{"compound": "low-cristobalite SiO2(101) with 4.9 single silanol groups per square nanometre", "system": "reaction O-SiMe2(NMe2)* + H2O2 → O-SiMe2(OOH)* + HNMe2 (co-reactant's ligand exchange; following O-H* + SiMe2(NMe2)2 → O-SiMe2(NMe2)* + HNMe2; the grafted Si is bonded to one O of the surface), 1.63 nm² surface cell", "method": "transition-state theory on r2SCAN+rVV10", "remark": "this method missed its lab check on barriers; a higher saddle may lie on the way; a lower path may exist", "common logarithm of the rate constant in s⁻¹ for the adsorbed reactant to cross the barrier at 100 °C": 1.9, "common logarithm of the rate constant in s⁻¹ for the adsorbed reactant to cross the barrier at 200 °C": 4.2, "common logarithm of the rate constant in s⁻¹ for the adsorbed reactant to cross the barrier at 300 °C": 5.6, "common logarithm of the rate constant in s⁻¹ for the adsorbed reactant to cross the barrier at 400 °C": 6.6}
{"compound": "solid Zr(C12H20N)(C7H7) (C12H20N has SMILES CC(C)(C)c1ccc(C(C)(C)C)[n-]1, C7H7 has SMILES C1=CC=C[CH-]C=C1)", "system": "molecular crystal, space group P21/c, 4 formula units per primitive cell", "method": "rev-vdW-DF2", "average length of the Zr–N bonds [Å]": 2.381, "average length of the Zr–C bonds [Å]": 2.411, "shortest H···H contact between neighboring molecules [Å]": 2.16, "shortest intermolecular carbon–hydrogen contact distance [Å]": 2.73, "shortest C···C contact between neighboring molecules [Å]": 3.43, "shortest intermolecular zirconium–carbon contact distance [Å]": 4.36}
{"compound": "gas-phase dissociative electron attachment e⁻ + RhMeCl2 → RhCl2 + CH3⁻", "method": "ωB97M-V//ωB97X-D3(BJ)", "remark": "not checked against measurements; a ground state's spin is unsure", "0 K thermochemical limit for the reaction [eV]": 1.80}
{"compound": "gas-phase dissociative electron attachment e⁻ + MoCp2Me2 → MoCpMe2⁻ + Cp", "method": "B2GP-PLYP-D3(BJ)//ωB97X-D3(BJ)", "remark": "not checked against measurements; a ground state's spin is unsure", "0 K thermochemical limit for the reaction [eV]": 3.36}